Calculated properties

formula; case; method; remark; O 1s XPS binding energy shift (initial-state approximation) referenced to the mean of all O sites in the defect-free film [eV]; O 1s BE shift (initial state only, same atom, defective minus pristine) [eV]
amorphous InGaZnO4 with a low mass density of 5.53 g cm⁻³; "O atom (bonded to 1 Ga and 2 Zn; to 1 Ga and 3 Zn without the defect; 3.54 Å from the defect) at an O vacancy (charge +2; the missing O was bonded to 1 Ga and 3 Zn; nearest metals Ga at 2.3 Å, Zn at 2.6 Å, Zn at 3.1 Å, Zn at 3.5 Å and Ga at 3.6 Å)"; DFT-r2SCAN; "not checked against measurements; a learned potential made the glass; without the cell's charged background, about 0.2 eV higher per unit of positive charge; with the core hole its sign may differ"; -0.93; -0.46